Computed values

1. VMoSe2 (#164): MACE-MPA-0 (machine-learned potential) volume 16.4 Å³ per atom